* Ni2PdP [Cmcm]: r2SCAN magnetic moment 0.00 μB per atom
* orthorhombic CaYO(BO₃) [Pnma, #62], (210)-oriented surface: r2SCAN surface energy per unit area 0.74 J/m²
* NaYS4 [P4/nbm], (111) surface: r2SCAN+rVV10 surface energy per unit area 0.67 J/m²
* monoclinic Ga₂S₃ [Cc, #9]: r2SCAN mass density 3.56 g cm⁻³, energy above the convex hull of competing phases -32 meV atom⁻¹, cohesive energy per atom 3.72 eV per atom [experimental value: density 3.65 g/cm³ (298 K), cohesive energy 3.92 eV per atom (heats of formation)]
* tetragonal ScZnGa₂ [P4/mmm, #123]: LDA bulk elastic modulus 100 GPa
* Cu2CdSnSe2S2 [C2], interstitial Br: the study of a defect (r2SCAN, against HSE06's band edges) ΔEf of the defect at midgap under optimal growth conditions for its formation 2.82 eV, formation energy of the interstitial with the Fermi level at midgap, referenced to the pure element 1.74 eV
* monoclinic Ni₄B₃ [C2/c, #15]: r2SCAN elongation of the equilibrium crystal shape 1.09, particle flatness (Wulff model) 1.031, proportion of the equilibrium particle surface occupied by the dominant facet type 20 %, weighted surface energy γ̄ (Wulff shape) 2.23 J/m², ΔEf (5 nm particle) -0.132 eV per atom, sphericity of the equilibrium crystal shape 0.94
* tetragonal Bi₇Ga₁₆WS₃₂ [I4, #79]: r2SCAN V/N 24.6 Å^3/atom